First-principles data

| compound | symmetry | functional | result |
|---|---|---|---|
| triclinic Al2HgTeSe3 | P1, triclinic | r²SCAN+rVV10 | electron density of states mass 0.21 m_e; effective density of conduction states at 300 K 2.4e+18 per cm³; distance to the next conduction band 1.40 eV; hole mass 0.99 m_e; hole density of states mass 2.3 m_e; effective density of valence states at 300 K 9e+19 per cm³ |
| Ca2(CO3)F2 | Pbcn | DFT (r2SCAN) | electron density of states mass 6.2 m_e; effective density of conduction states at 300 K 3.9e+20 per cm³; distance to the next conduction band 0.00 eV; hole mass 43 m_e; hole density of states mass 29 m_e; effective density of valence states at 300 K 3.9e+21 per cm³ |
| tetragonal Ga4Ir3Ru | I4/mmm, tetragonal | DFT (r2SCAN) | electrons per atom (filled shells, Ru 4d) 7.5; band centre from the Fermi level (filled shells, Ru 4d) -2.47 eV; electrons per atom (filled shells, Ir 5d) 8.1; band centre from the Fermi level (filled shells, Ir 5d) -3.35 eV; electrons per atom (filled shells, Ga 4s) 1.0; band centre from the Fermi level (filled shells, Ga 4s) -8.35 eV |
| orthorhombic AmFe2SrO6 | Pmn21, orthorhombic | r²SCAN+U | sizes of spin moments (with spin-orbit coupling, Fe) 3.87 μB; sizes of spin moments (with spin-orbit coupling, Am) 4.55 μB; net spin moment (with spin-orbit coupling) 4.84 μB per formula unit |
| monoclinic AcYK2Se4 | P2/m, monoclinic | r²SCAN+rVV10 | electrons per atom (filled shells, K 3p) 6.0; band centre from the valence band top (filled shells, K 3p) -12.93 eV; electrons per atom (filled shells, Y 4d) 1.7; electrons per atom (filled shells, Ac 6d) 1.8; electrons per atom (filled shells, Ac 5f) 0.5; band centre from the valence band top (filled shells, Ac 5f) -1.92 eV |
| tetragonal PdRuSrGe2 | I-4m2, tetragonal | DFT (r2SCAN) | volume 19 Å³ per atom |
| monoclinic KP2HS6 | C2/c, monoclinic | r²SCAN+rVV10 | electron mass (at 5° from c) 0.57 m_e; electron mass (at 5° from the normal to the bc plane) 0.80 m_e; electron mass (along b) 1.9 m_e |
| tetragonal Cu2YGeSi | I4mm, tetragonal | DFT (r2SCAN) | field gradient Vzz (Ge) 3.39 ×10²¹ V/m²; field gradient's asymmetry (Ge) 0.00; quadrupole coupling size (Ge) 16.1 MHz; highest NQR line (Ge) 2.68 MHz; field gradient Vzz (Si) 2.04 ×10²¹ V/m²; field gradient's asymmetry (Si) 0.00 |
| rhombohedral Au7K4Ge2 | R-3m, rhombohedral | DFT (r2SCAN) | absorption of a small sphere in water (400 to 700 nm) 20 μm²/μm³; absorption of a small sphere in water (700 to 1350 nm) 6.4 μm²/μm³ |
| Ag2MgSnSe4 | I-42m | r²SCAN+rVV10 | band centre from the valence band top (filled shells, Se 4p) -2.85 eV |
| orthorhombic Fe2Sc7Se2 | Imm2, orthorhombic | DFT (r2SCAN) | mean Bader charge (Sc) 1.27 e; mean Bader charge (Fe) -2.81 e; mean Bader charge (Se) -1.63 e |
| monoclinic CoCaF5 | C2/m, monoclinic | r²SCAN+U | mean spins with what they induce (Co) 4 μB |